Simulation summary

DFT (r2SCAN) predicts that the F–O complex (F(i)–O(F)) in cubic CaF2 (Fm-3m) (in the q = 0 charge state) (remark: such values missed their lab check, which had only other elements; the ground state's spin is unsure) has an initial-state F 1s BE shift vs. pristine bulk (one atom, 0.7 Å from defect center) of 3.33 eV, an initial-state chemical shift of the Ca 2p binding energy with respect to the defect-free host, averaged over 3 atoms located 2.3 Å from the center of the defect of 0.03 eV, an initial-state chemical shift of the F 1s binding energy with respect to the defect-free host, averaged over 3 atoms located 2.5 Å from the center of the defect of -0.27 eV, an initial-state F 1s BE shift vs. pristine bulk (one atom, 3.1 Å from defect center) of -0.01 eV, an initial-state chemical shift of the F 1s binding energy with respect to the defect-free host, averaged over 2 atoms located 3.2 Å from the center of the defect of 0.00 eV and an initial-state chemical shift of the F 1s binding energy with respect to the defect-free host, averaged over 3 atoms located 3.3 Å from the center of the defect of 0.10 eV.